Computed values

Crystal, Symmetry, System, Theory, ρ_calc [g/cm³]
Mg2Ga2Ti2O9, No. 165, no spin, r2SCAN+U+rVV10, 4.73